Relaxed structures from a DFT study of a free-standing (100) film of 6 cation layers cut from polar orthorhombic (Pca21) HfO2; polar axis c, 1×2 cell, bare, doped with 1 Y for Hf and 1 interstitial H per 51 Å² cell

They can include metastable forms, forms that only their symmetry keeps from distorting, and reference structures, such as a clean host or a free molecule. Many lattices were held, and may come from another functional. Learned potentials proposed many of the starting structures, and made any amorphous part.

A film (1 H, 23 Hf, 48 O and 1 Y atoms), relaxed in r2SCAN+rVV10:
73
Lattice="5.0147 0 0 0 10.0762 0 0 0 30.3" pbc="T T F"
O 2.485 2.432 6.977
O 2.489 7.477 6.977
O 0.035 0.088 7.17
O 0.037 5.128 7.161
Hf 1.3 3.715 7.908
Hf 1.302 8.753 7.913
Hf 3.724 1.263 8.09
Hf 3.728 6.302 8.086
O 4.8 2.817 8.782
O 4.804 7.853 8.79
O 2.415 4.978 9.012
O 2.412 10.016 9.025
O 2.39 2.474 9.565
O 2.393 7.513 9.563
O 4.769 0.377 9.89
O 4.773 5.411 9.879
Hf 3.707 3.74 10.49
Hf 3.706 8.778 10.495
Hf 1.32 1.239 10.808
Hf 1.319 6.278 10.8
O 0.313 2.962 11.399
O 0.311 7.999 11.408
O 2.673 5.001 11.77
O 2.674 10.039 11.789
O 2.689 2.488 12.137
O 2.69 7.529 12.13
O 0.322 5.501 12.545
O 0.321 0.467 12.561
Hf 1.341 3.742 13.121
Hf 1.344 8.782 13.127
Hf 3.698 6.273 13.437
Hf 3.688 1.229 13.452
O 4.702 2.99 14.013
O 4.708 8.034 14.028
O 2.351 5.009 14.431
O 2.336 10.046 14.468
O 2.344 7.534 14.734
O 2.333 2.487 14.752
O 4.699 0.483 15.19
O 4.713 5.505 15.164
Hf 3.701 3.746 15.739
Hf 3.695 8.793 15.761
Hf 1.33 1.22 16.095
Hf 1.338 6.272 16.053
O 0.331 2.985 16.659
O 0.308 8.003 16.67
O 2.696 5.025 17.025
O 2.683 10.054 17.099
O 2.72 2.502 17.405
O 2.69 7.547 17.365
O 0.279 0.416 17.796
O 0.324 5.47 17.775
Hf 1.371 3.779 18.355
Hf 1.346 8.793 18.424
Hf 3.673 1.19 18.731
Hf 3.729 6.321 18.655
O 4.973 2.759 19.418
O 4.828 7.912 19.373
O 2.443 5.025 19.583
O 2.247 0.056 19.694
O 2.4 7.516 20.032
O 2.499 2.581 20.089
O 4.65 0.398 20.447
O 4.81 5.365 20.36
Hf 1.066 1.545 21.06
Hf 3.675 3.924 21.103
Hf 1.303 6.304 21.202
Y 3.718 8.792 21.263
O 4.999 2.812 22.115
O 2.505 5.076 22.216
O 0.318 7.66 22.184
O 2.219 0.398 22.37
H 2.138 0.491 23.323

A film (1 H, 23 Hf, 48 O and 1 Y atoms), relaxed in r2SCAN+rVV10:
73
Lattice="5.0147 0 0 0 10.0762 0 0 0 30.3" pbc="T T F"
O 2.477 2.427 6.98
O 2.479 7.469 6.981
O 0.028 0.083 7.171
O 0.028 5.123 7.168
Hf 1.292 3.709 7.913
Hf 1.293 8.748 7.916
Hf 3.717 1.258 8.092
Hf 3.719 6.297 8.091
O 4.792 2.811 8.786
O 4.794 7.848 8.791
O 2.406 4.972 9.019
O 2.405 10.011 9.025
O 2.382 2.469 9.566
O 2.384 7.508 9.568
O 4.762 0.372 9.89
O 4.763 5.408 9.886
Hf 3.698 3.734 10.495
Hf 3.699 8.773 10.497
Hf 1.313 1.234 10.808
Hf 1.31 6.273 10.806
O 0.306 2.957 11.402
O 0.306 7.998 11.407
O 2.665 4.996 11.78
O 2.668 10.034 11.787
O 2.682 2.484 12.135
O 2.681 7.523 12.137
O 0.317 0.464 12.562
O 0.312 5.501 12.555
Hf 1.333 3.739 13.124
Hf 1.336 8.777 13.129
Hf 3.685 1.229 13.449
Hf 3.684 6.266 13.448
O 4.69 2.996 14.014
O 4.695 8.032 14.022
O 2.332 5.005 14.451
O 2.335 10.043 14.461
O 2.327 2.486 14.739
O 2.333 7.526 14.747
O 4.692 0.48 15.195
O 4.692 5.517 15.183
Hf 3.683 3.743 15.75
Hf 3.692 8.787 15.755
Hf 1.338 1.223 16.078
Hf 1.322 6.268 16.078
O 0.322 2.983 16.639
O 0.325 8.039 16.656
O 2.681 5.014 17.057
O 2.689 10.052 17.086
O 2.694 2.482 17.382
O 2.687 7.542 17.401
O 0.322 0.478 17.828
O 0.297 5.465 17.783
Hf 1.317 3.718 18.381
Hf 1.367 8.844 18.399
Hf 3.686 6.244 18.658
Hf 3.693 1.248 18.753
O 4.735 2.949 19.342
O 4.843 7.892 19.315
O 2.297 5.059 19.591
O 2.436 10.008 19.703
O 2.334 2.536 20.07
O 2.451 7.507 20.124
O 4.781 0.329 20.422
O 4.689 5.418 20.424
Hf 3.845 8.762 20.981
Hf 3.602 3.849 21.059
Hf 1.264 6.27 21.195
Y 1.221 1.352 21.491
O 0.124 7.719 22.059
O 4.676 2.683 22.177
O 2.326 4.97 22.201
O 2.607 9.753 22.421
H 2.542 9.42 23.32

A film (1 H, 23 Hf, 48 O and 1 Y atoms), relaxed in r2SCAN+rVV10:
73
Lattice="5.0147 0 0 0 10.0762 0 0 0 30.4" pbc="T T F"
O 4.852 1.05 6.985
O 4.851 6.089 6.985
O 2.313 3.379 7.21
O 2.313 8.417 7.21
Hf 1.089 4.852 7.893
Hf 1.089 9.89 7.893
Hf 3.63 2.192 8.127
Hf 3.63 7.23 8.127
O 4.868 3.627 8.751
O 4.868 8.665 8.752
O 2.536 0.654 9.052
O 2.536 5.693 9.052
O 0.045 1.004 9.601
O 0.045 6.042 9.6
O 2.722 3.033 9.955
O 2.722 8.071 9.955
Hf 3.942 4.579 10.504
Hf 3.942 9.617 10.504
Hf 1.443 1.807 10.877
Hf 1.443 6.845 10.877
O 0.203 3.332 11.403
O 0.202 8.368 11.405
O 2.501 0.256 11.821
O 2.501 5.294 11.822
O 4.99 0.68 12.222
O 4.99 5.719 12.221
O 2.292 2.647 12.656
O 2.291 7.684 12.656
Hf 1.052 4.197 13.166
Hf 1.05 9.232 13.168
Hf 3.56 1.389 13.561
Hf 3.562 6.429 13.563
O 4.807 2.927 14.074
O 4.804 7.967 14.08
O 2.497 4.891 14.517
O 2.493 9.931 14.513
O 0.003 0.278 14.878
O 0.012 5.321 14.875
O 2.703 2.251 15.318
O 2.701 7.289 15.317
Hf 3.957 3.782 15.835
Hf 3.947 8.819 15.842
Hf 1.441 0.991 16.222
Hf 1.454 6.015 16.232
O 0.163 2.492 16.777
O 0.172 7.531 16.787
O 2.534 4.509 17.171
O 2.502 9.549 17.156
O 0.008 4.895 17.547
O 5.001 9.938 17.559
O 2.37 6.936 17.949
O 2.333 1.888 17.961
Hf 1.038 3.35 18.548
Hf 1.077 8.411 18.501
Hf 3.586 0.649 18.886
Hf 3.579 5.623 18.862
O 4.915 2.039 19.547
O 0.049 6.996 19.575
O 2.512 9.192 19.746
O 2.335 4.308 19.785
O 4.855 4.516 20.241
O 4.997 9.505 20.269
O 2.605 1.547 20.589
O 2.725 6.665 20.592
Hf 1.102 5.752 21.172
Hf 3.791 8.169 21.273
Y 3.868 2.978 21.433
Hf 1.348 0.365 21.466
O 0.067 7.002 22.277
O 0.224 1.626 22.414
O 2.589 9.218 22.43
O 2.078 4.405 22.467
H 1.918 4.407 23.415

A film (1 H, 23 Hf, 48 O and 1 Y atoms), relaxed in r2SCAN+rVV10:
73
Lattice="5.0147 0 0 0 10.0762 0 0 0 30.1" pbc="T T F"
O 2.474 2.434 7.004
O 2.474 7.473 6.995
O 0.025 0.092 7.193
O 0.023 5.127 7.189
Hf 1.288 3.715 7.934
Hf 1.29 8.752 7.933
Hf 3.715 1.264 8.115
Hf 3.712 6.303 8.108
O 4.788 2.819 8.809
O 4.787 7.856 8.803
O 2.398 4.98 9.042
O 2.4 10.017 9.045
O 2.38 2.476 9.592
O 2.377 7.514 9.579
O 4.757 0.38 9.913
O 4.754 5.417 9.908
Hf 3.697 3.74 10.517
Hf 3.692 8.778 10.514
Hf 1.311 1.238 10.831
Hf 1.308 6.278 10.821
O 0.306 2.967 11.424
O 0.303 8.004 11.417
O 2.66 4.999 11.801
O 2.664 10.037 11.809
O 2.673 7.526 12.141
O 2.681 2.485 12.167
O 0.314 0.475 12.582
O 0.311 5.506 12.578
Hf 1.329 3.742 13.144
Hf 1.327 8.782 13.144
Hf 3.689 1.228 13.483
Hf 3.678 6.276 13.455
O 4.689 3.001 14.04
O 4.669 8.047 14.012
O 2.328 5.012 14.468
O 2.331 10.048 14.484
O 2.306 7.528 14.735
O 2.327 2.497 14.782
O 4.71 0.48 15.219
O 4.674 5.529 15.214
Hf 3.673 3.77 15.762
Hf 3.674 8.772 15.774
Hf 1.348 1.219 16.107
Hf 1.329 6.282 16.084
O 0.297 8.005 16.628
O 0.313 3.032 16.67
O 2.755 0.013 17.105
O 2.63 4.977 17.097
O 2.734 7.467 17.355
O 2.675 2.506 17.459
O 0.356 0.628 17.864
O 0.293 5.502 17.861
Hf 1.276 3.749 18.388
Y 1.31 8.794 18.484
Hf 3.715 1.258 18.705
Hf 3.671 6.271 18.704
O 4.723 2.94 19.419
O 4.627 7.881 19.45
O 2.365 4.986 19.689
O 2.518 0.015 19.803
O 2.334 2.493 20.219
O 2.351 7.485 20.344
O 4.895 0.232 20.524
O 4.751 5.36 20.499
Hf 3.586 3.864 21.053
Hf 3.772 8.747 21.174
Hf 1.461 1.032 21.283
Hf 1.24 6.236 21.387
O 0 2.606 22.166
O 0.027 7.602 22.211
O 2.398 4.885 22.317
O 2.557 9.94 22.37
H 0.097 2.805 23.105

A film (1 H, 23 Hf, 48 O and 1 Y atoms), relaxed in r2SCAN+rVV10:
73
Lattice="5.0147 0 0 0 10.0762 0 0 0 29.4" pbc="T T F"
O 2.495 2.425 6.989
O 2.495 7.464 6.983
O 0.045 0.08 7.176
O 0.045 5.117 7.174
Hf 1.309 3.706 7.921
Hf 1.31 8.743 7.918
Hf 3.735 1.254 8.099
Hf 3.734 6.293 8.095
O 4.81 2.807 8.795
O 4.81 7.844 8.792
O 2.421 4.969 9.028
O 2.422 10.006 9.028
O 2.402 2.464 9.578
O 2.399 7.503 9.567
O 4.779 0.367 9.896
O 4.779 5.404 9.891
Hf 3.718 3.73 10.502
Hf 3.714 8.767 10.501
Hf 1.328 1.228 10.816
Hf 1.331 6.266 10.808
O 0.325 2.954 11.411
O 0.323 7.989 11.409
O 2.683 4.99 11.786
O 2.681 10.026 11.79
O 2.701 7.515 12.131
O 2.7 2.478 12.154
O 0.328 0.454 12.565
O 0.331 5.495 12.561
Hf 1.354 3.739 13.132
Hf 1.351 8.766 13.129
Hf 3.707 1.22 13.461
Hf 3.702 6.263 13.451
O 4.729 2.975 14.03
O 4.697 8.034 14.022
O 2.358 5 14.455
O 2.344 10.043 14.457
O 2.321 7.52 14.723
O 2.359 2.487 14.771
O 4.711 0.47 15.207
O 4.715 5.51 15.195
Hf 3.675 8.772 15.739
Hf 3.715 3.746 15.763
Hf 1.334 1.253 16.083
Hf 1.363 6.236 16.1
O 0.322 2.974 16.681
O 0.276 8 16.686
O 2.694 0 17.071
O 2.71 4.956 17.062
O 2.667 7.574 17.329
O 2.691 2.471 17.476
O 0.314 0.467 17.833
O 0.45 5.465 17.823
Hf 1.382 8.85 18.281
Hf 1.343 3.76 18.423
Hf 3.707 1.23 18.778
Y 3.705 6.236 18.754
O 4.836 2.853 19.412
O 4.886 8.066 19.422
O 2.379 9.976 19.687
O 2.325 4.897 19.827
O 2.473 2.392 20.263
O 2.425 7.476 20.351
H 0.197 7.898 20.39
O 4.689 0.363 20.541
O 4.822 5.294 20.591
Hf 3.727 3.764 21.214
Hf 3.523 8.955 21.249
Hf 1.206 1.282 21.347
Hf 1.398 6.092 21.39
O 0.042 7.719 21.879
O 0.057 2.654 22.193
O 2.348 0.015 22.364
O 2.546 4.877 22.417

A film (1 H, 23 Hf, 48 O and 1 Y atoms), relaxed in r2SCAN+rVV10:
73
Lattice="5.0147 0 0 0 10.0762 0 0 0 29.5" pbc="T T F"
O 2.501 2.445 7.013
O 2.5 7.48 7.017
O 0.051 0.098 7.201
O 0.049 5.135 7.21
Hf 1.316 8.762 7.948
Hf 1.316 3.723 7.951
Hf 3.742 1.273 8.123
Hf 3.739 6.31 8.13
O 4.815 2.826 8.824
O 4.816 7.863 8.82
O 2.424 4.989 9.064
O 2.427 10.028 9.054
O 2.403 2.487 9.596
O 2.408 7.522 9.604
O 4.785 0.385 9.917
O 4.782 5.427 9.93
Hf 3.719 3.747 10.532
Hf 3.729 8.784 10.529
Hf 1.339 1.244 10.833
Hf 1.338 6.284 10.844
O 0.326 2.967 11.44
O 0.342 8.014 11.431
O 2.69 5.006 11.829
O 2.694 10.046 11.808
O 2.705 2.496 12.157
O 2.716 7.533 12.177
O 0.343 0.474 12.584
O 0.338 5.513 12.596
Hf 1.351 3.744 13.158
Hf 1.371 8.793 13.155
Hf 3.716 1.247 13.474
Hf 3.708 6.266 13.49
O 4.739 8.026 14.042
O 4.702 3.018 14.058
O 2.339 5.019 14.502
O 2.378 10.053 14.472
O 2.33 2.502 14.747
O 2.369 7.534 14.791
O 4.732 0.482 15.208
O 4.709 5.529 15.24
Hf 3.665 3.753 15.793
Hf 3.747 8.788 15.763
Hf 1.367 1.238 16.111
Hf 1.351 6.276 16.114
O 0.254 2.965 16.719
O 0.371 8.033 16.687
O 2.705 5.049 17.135
O 2.736 10.025 17.06
O 2.619 2.554 17.366
O 2.772 7.534 17.469
O 0.463 0.454 17.835
O 0.319 5.499 17.85
Hf 1.443 8.867 18.349
Hf 1.304 3.767 18.406
Y 3.719 1.261 18.775
Hf 3.696 6.224 18.771
O 4.924 7.902 19.345
O 4.836 3.02 19.491
O 2.34 5.01 19.714
O 2.297 9.953 19.853
O 2.389 2.507 20.32
O 2.564 7.452 20.311
H 0.1 7.865 20.375
O 4.75 5.417 20.521
O 4.724 0.31 20.646
Hf 3.735 3.797 21.195
Hf 1.378 6.168 21.315
Hf 3.481 9.027 21.338
Hf 1.208 1.312 21.413
O 0.098 7.776 21.837
O 5.013 2.685 22.22
O 2.488 4.944 22.343
O 2.366 0.096 22.487

A film (1 H, 23 Hf, 48 O and 1 Y atoms), relaxed in r2SCAN+rVV10:
73
Lattice="5.0147 0 0 0 10.0762 0 0 0 29.5" pbc="T T F"
O 2.64 1.611 6.985
O 2.638 6.646 6.977
O 0.162 4.318 7.211
O 0.165 9.362 7.209
Hf 1.387 2.846 7.894
Hf 1.386 7.883 7.885
Hf 3.861 0.469 8.128
Hf 3.858 5.507 8.124
O 2.622 4.07 8.75
O 2.625 9.106 8.742
O 4.952 7.047 9.043
O 4.955 2.009 9.057
O 2.43 1.657 9.601
O 2.427 6.693 9.589
O 4.762 4.671 9.96
O 4.764 9.709 9.957
Hf 3.551 3.118 10.505
Hf 3.547 8.157 10.495
Hf 1.027 0.862 10.879
Hf 1.037 5.892 10.873
O 2.271 4.362 11.399
O 2.268 9.408 11.392
O 4.99 2.417 11.831
O 4.993 7.446 11.811
O 2.503 1.975 12.227
O 2.508 7.024 12.2
O 0.183 0.026 12.659
O 0.202 5.062 12.668
Hf 1.427 8.548 13.149
Hf 1.432 3.5 13.167
Hf 3.932 6.311 13.548
Hf 3.925 1.269 13.583
O 2.699 4.774 14.051
O 2.69 9.801 14.075
O 4.984 2.833 14.532
O 4.977 7.878 14.494
O 2.44 7.402 14.839
O 2.457 2.407 14.889
O 4.8 0.424 15.333
O 4.744 5.521 15.351
Hf 3.517 3.973 15.85
Hf 3.577 8.86 15.793
Hf 0.944 1.81 16.232
Hf 1.041 6.746 16.281
O 2.418 0.301 16.732
O 2.259 5.192 16.775
H 3.196 0.782 17.074
O 4.973 8.262 17.145
O 4.986 3.363 17.159
O 2.526 7.846 17.498
O 2.478 2.797 17.618
O 0.007 0.942 17.878
O 0.201 5.925 18.059
Hf 1.408 4.368 18.578
Y 1.324 9.435 18.662
Hf 3.864 7.114 18.939
Hf 3.904 2.137 19.031
O 2.676 5.587 19.508
O 2.751 0.632 19.584
O 0.047 3.572 19.866
O 4.885 8.521 19.926
O 2.519 3.233 20.422
O 2.445 8.252 20.485
O 4.964 1.077 20.653
O 4.837 6.139 20.713
Hf 3.623 9.771 21.341
Hf 3.606 4.742 21.375
Hf 1.106 2.336 21.584
Hf 1.026 7.382 21.606
O 2.357 0.932 22.298
O 2.276 5.908 22.282
O 4.821 3.551 22.473
O 4.841 8.656 22.523

A film (1 H, 23 Hf, 48 O and 1 Y atoms), relaxed in r2SCAN+rVV10:
73
Lattice="5.0147 0 0 0 10.0762 0 0 0 29.4" pbc="T T F"
O 2.388 7.12 6.977
O 2.6 2.363 7.088
O 0.109 10.058 7.129
O 4.992 4.841 7.327
Hf 1.26 8.516 7.832
Hf 3.812 1.085 8.127
Hf 1.332 3.514 8.057
Hf 3.68 6.093 8.162
O 4.662 7.728 8.695
O 2.546 9.734 8.742
O 4.945 2.554 9.074
O 2.347 4.815 9.217
O 2.181 7.373 9.556
O 2.483 2.274 9.677
O 4.823 0.13 9.893
O 4.687 5.354 10.019
Hf 3.51 8.674 10.416
Hf 3.663 3.641 10.645
H 0.853 8.556 10.804
Hf 1.109 1.322 10.884
Hf 1.333 6.077 10.926
O 0.279 7.965 11.323
O 2.388 9.931 11.484
O 0.33 3.117 11.587
O 2.682 4.883 11.949
O 2.752 7.415 12.087
O 2.651 2.398 12.314
O 0.155 0.602 12.592
O 0.363 5.606 12.725
Hf 1.403 3.779 13.333
Y 1.362 8.859 13.28
Hf 3.694 6.343 13.613
Hf 3.77 1.384 13.736
O 4.574 8.089 14.134
O 4.733 3.112 14.23
O 2.355 5.077 14.628
O 2.443 0.111 14.653
O 2.373 2.613 14.979
O 2.346 7.558 14.961
O 4.829 0.499 15.351
O 4.718 5.595 15.369
Hf 3.712 8.841 15.905
Hf 3.731 3.87 15.99
Hf 1.408 1.29 16.289
Hf 1.35 6.334 16.271
O 0.343 3.039 16.845
O 0.335 8.093 16.824
O 2.748 0.034 17.259
O 2.686 5.083 17.269
O 2.704 2.554 17.639
O 2.684 7.584 17.625
O 0.361 0.521 17.996
O 0.3 5.522 17.987
Hf 1.333 3.82 18.6
Hf 1.342 8.866 18.585
Hf 3.74 1.276 18.907
Hf 3.719 6.328 18.913
O 4.8 2.948 19.526
O 4.806 7.989 19.51
O 2.425 0.006 19.831
O 2.408 5.052 19.835
O 2.444 2.513 20.388
O 2.449 7.55 20.393
O 4.835 0.352 20.608
O 4.823 5.394 20.615
Hf 3.753 3.838 21.315
Hf 3.756 8.88 21.312
Hf 1.328 1.254 21.491
Hf 1.326 6.289 21.491
O 0.062 2.663 22.238
O 0.066 7.706 22.234
O 2.51 5.007 22.423
O 2.52 10.052 22.421

A film (1 H, 23 Hf, 48 O and 1 Y atoms), relaxed in r2SCAN+rVV10:
73
Lattice="5.0147 0 0 0 10.0762 0 0 0 29.4" pbc="T T F"
O 2.508 2.356 7.014
O 2.505 7.431 7.042
O 0.054 0.031 7.243
O 0.07 5.082 7.205
Hf 1.328 3.651 7.936
Hf 1.311 8.691 7.987
Hf 3.757 6.251 8.133
Hf 3.733 1.202 8.151
O 4.823 2.759 8.822
O 4.796 7.82 8.87
O 2.477 4.892 9.01
O 2.423 9.951 9.097
O 2.41 2.409 9.604
O 2.384 7.444 9.635
O 4.804 5.376 9.912
O 4.77 0.338 9.974
Hf 3.738 3.699 10.49
Hf 3.679 8.732 10.565
Hf 1.306 1.22 10.874
Hf 1.289 6.259 10.906
O 0.396 2.986 11.425
O 0.271 7.966 11.503
O 2.675 4.964 11.788
O 2.67 10.016 11.882
O 2.834 2.484 12.163
O 2.646 7.513 12.212
O 0.335 0.49 12.642
O 0.291 5.463 12.625
Hf 1.489 3.754 13.148
H 4.133 3.432 13.242
Hf 1.315 8.77 13.224
Hf 3.625 1.097 13.543
Hf 3.718 6.336 13.564
O 4.678 3.046 13.947
O 4.625 8.168 14.088
O 2.346 5.049 14.462
O 2.293 9.995 14.576
O 2.256 2.426 14.686
O 2.308 7.539 14.859
O 4.643 0.576 15.294
O 4.704 5.704 15.25
Hf 3.64 8.812 15.906
Y 3.653 3.806 15.96
Hf 1.328 1.261 16.206
Hf 1.293 6.332 16.228
O 0.47 3.022 16.708
O 0.306 8.096 16.754
O 2.672 0.005 17.192
O 2.564 5.116 17.276
O 2.656 2.473 17.623
O 2.649 7.59 17.559
O 0.283 0.477 17.915
O 0.179 5.464 17.89
Hf 1.277 3.787 18.514
Hf 1.274 8.847 18.538
Hf 3.684 1.23 18.876
Hf 3.631 6.269 18.863
O 4.751 2.907 19.448
O 4.743 7.942 19.433
O 2.338 4.985 19.808
O 2.373 10.027 19.786
O 2.392 7.49 20.341
O 2.418 2.439 20.374
O 4.801 0.289 20.554
O 4.761 5.351 20.551
Hf 3.706 3.787 21.267
Hf 3.712 8.815 21.254
Hf 1.278 6.219 21.439
Hf 1.288 1.189 21.458
O 0.023 2.611 22.181
O 0.022 7.647 22.173
O 2.469 4.952 22.386
O 2.484 9.982 22.376

A film (1 H, 23 Hf, 48 O and 1 Y atoms), relaxed in r2SCAN+rVV10:
73
Lattice="5.0147 0 0 0 10.0762 0 0 0 29.5" pbc="T T F"
O 2.497 7.079 6.985
O 2.632 2.189 7.113
O 0.163 9.954 7.232
O 0.059 4.751 7.307
Hf 1.34 8.412 7.892
Hf 1.364 3.384 8.031
Hf 3.84 0.973 8.204
Hf 3.752 5.996 8.153
O 4.76 7.626 8.801
O 2.591 9.61 8.817
O 2.493 4.64 9.046
O 4.976 2.48 9.142
O 2.31 7.186 9.587
O 2.493 2.179 9.75
O 4.767 0.111 10.003
O 4.733 5.286 10.035
Hf 3.633 8.486 10.454
Hf 3.607 3.665 10.656
Hf 1.005 1.383 10.904
Hf 1.198 6.23 11.039
O 0.222 7.912 11.497
O 2.499 9.992 11.524
H 3.277 0.494 11.623
O 0.239 3.095 11.664
O 2.572 4.893 11.901
O 2.692 7.457 12.195
O 2.6 2.372 12.402
O 0.061 0.609 12.63
O 0.279 5.545 12.828
Y 1.295 8.887 13.312
Hf 1.388 3.818 13.373
Hf 3.681 6.414 13.689
Hf 3.774 1.462 13.889
O 4.569 8.122 14.272
O 4.756 3.16 14.352
O 2.415 0.163 14.713
O 2.351 5.124 14.658
O 2.306 7.619 15.043
O 2.378 2.673 15.083
O 4.814 0.54 15.448
O 4.689 5.664 15.468
Hf 3.663 8.894 15.997
Hf 3.711 3.954 16.084
Hf 1.384 1.364 16.381
Hf 1.307 6.417 16.356
O 0.308 3.098 16.948
O 0.29 8.156 16.937
O 2.718 0.111 17.344
O 2.637 5.158 17.343
O 2.672 2.63 17.74
O 2.648 7.661 17.715
O 0.333 0.594 18.09
O 0.254 5.584 18.076
Hf 1.3 3.894 18.693
Hf 1.307 8.943 18.683
Hf 3.713 1.356 19
Hf 3.687 6.409 19.003
O 4.772 3.022 19.628
O 4.774 8.062 19.611
O 2.399 0.086 19.922
O 2.378 5.133 19.921
O 2.413 2.594 20.485
O 2.413 7.633 20.484
O 4.806 0.427 20.702
O 4.79 5.473 20.708
Hf 3.72 3.919 21.41
Hf 3.72 8.961 21.408
Hf 1.294 1.338 21.586
Hf 1.289 6.373 21.582
O 0.027 2.743 22.337
O 0.03 7.786 22.331
O 2.484 0.059 22.515
O 2.474 5.091 22.514

A film (1 H, 23 Hf, 48 O and 1 Y atoms), relaxed in r2SCAN+rVV10:
73
Lattice="5.0147 0 0 0 10.0762 0 0 0 29.5" pbc="T T F"
O 4.841 1.066 6.988
O 4.875 6.108 7.008
O 2.305 3.39 7.2
O 2.34 8.46 7.224
Hf 1.094 4.853 7.915
Hf 1.094 9.921 7.899
Hf 3.622 2.208 8.13
Hf 3.645 7.258 8.136
O 4.848 3.644 8.775
O 4.909 8.672 8.778
O 2.541 5.728 9.041
O 2.533 0.681 9.065
O 0.035 1.042 9.595
O 0.051 6.04 9.624
O 2.649 3.095 9.926
O 2.749 8.087 9.975
Hf 3.904 4.593 10.501
Hf 3.972 9.641 10.52
Hf 1.436 1.821 10.9
Hf 1.432 6.895 10.869
O 0.195 8.364 11.442
O 0.083 3.307 11.469
O 2.524 0.26 11.805
O 2.477 5.35 11.824
O 0.077 0.643 12.181
O 4.951 5.761 12.235
O 2.233 2.749 12.617
O 2.277 7.703 12.705
Hf 1.042 4.265 13.113
Hf 1.085 9.258 13.206
Y 3.636 1.449 13.545
Hf 3.557 6.461 13.588
O 4.754 8.041 14.083
O 4.96 3.049 14.276
O 2.488 4.898 14.559
O 2.438 9.947 14.687
O 0.002 0.289 15.007
O 5.001 5.466 14.972
H 1.777 2.891 15.078
O 2.545 2.408 15.437
O 2.723 7.286 15.389
Hf 4.025 3.911 15.925
Hf 3.931 8.839 15.872
Hf 1.46 6.067 16.298
Hf 1.401 0.879 16.372
O 0.157 2.516 16.83
O 0.23 7.619 16.806
O 2.52 4.519 17.251
O 2.55 9.513 17.309
O 5.008 4.933 17.639
O 0.015 9.977 17.697
O 2.287 1.837 18.076
O 2.283 6.885 18.089
Hf 1.039 3.355 18.586
Hf 1.041 8.392 18.625
Hf 3.556 0.592 18.998
Hf 3.548 5.621 18.976
O 4.784 2.139 19.535
O 4.763 7.174 19.524
O 2.43 4.158 19.874
O 2.429 9.209 19.907
O 4.954 4.521 20.417
O 4.954 9.549 20.452
O 2.634 1.54 20.741
O 2.619 6.578 20.725
Hf 3.87 2.98 21.354
Hf 3.856 8.012 21.363
Hf 1.393 0.316 21.6
Hf 1.385 5.352 21.583
O 0.172 1.798 22.276
O 0.16 6.82 22.271
O 2.643 4.122 22.491
O 2.638 9.151 22.512
